DFT results

crystal; space group; theory; remark; formation energy [eV/atom]
Ge₂ZrTiO₆; P4/mmm, tetragonal; WC; doubtful: it includes the strain energy of another functional's geometry; -2.06
In₅Al₂GaTe₈; C2, monoclinic; DFT-r2SCAN; -; -0.41